First-principles data

* amorphous Si50K30Na20 oxide: r2SCAN meta-GGA (remark: a learned potential made the glass) static dielectric constant 6.05
* amorphous Al54Si36Y10 oxide: r2SCAN meta-GGA (remark: a learned potential made the glass) formation energy -3.105 eV per atom
* melt-quenched amorphous Te-Si-Sb (26 at.% Si and 5 at.% Sb, balance Te): r2SCAN with HSE06's shift (remark: a learned potential made the glass) index of refraction at 1550 nm 3.169
* melt-quenched amorphous SiO2-MgO-Al2O3-Y2O3 (molar ratio 44.6:41.1:11.4:2.9): r2SCAN meta-GGA (remark: a learned potential made the glass) formation energy -3.011 eV per atom